HSE06 on r2SCAN geometries gives an O atom (bonded to 2 In and 2 Zn; 3.67 Å from the defect) at interstitial H (charge -1; as H on metal; nearest metals Zn at 1.7 Å, In at 1.8 Å, Zn at 2.8 Å, In at 2.8 Å and Ga at 2.9 Å) in InGaZnO4 in the amorphous phase (remark: such values missed their lab check; a learned potential made the glass; usually not the lowest form at this charge) a ¹⁷O QCC (C_Q) of -3.30 MHz.